Calculated properties

We ran r2SCAN on the (100) facet of strontium ruthenium iridium silicide (SrRuIrSi$_2$) [I-4m2] (8.3 Å film) and found that its work function is 4.0 eV.

When W$_2$Cu$_3$Pt$_9$Ni$_2$ intermetallic [Fmm2] is calculated with r2SCAN, the density of states within about 0.4 eV of the Fermi level is 0.718 states/eV per atom.

When a Li dopant on an Au site (site 2 of 2) in MgAu$_6$Ag intermetallic [P-6m2] (1 in 18) is calculated with BEEF-vdW (remark: doubtful: it includes the strain energy of another functional's geometry), the substitution energy is -0.9 eV.

When Hf$_6$Ta$_4$AlGaC$_4$ [Cm] is calculated with r2SCAN, the computed band gap is 0.0 eV.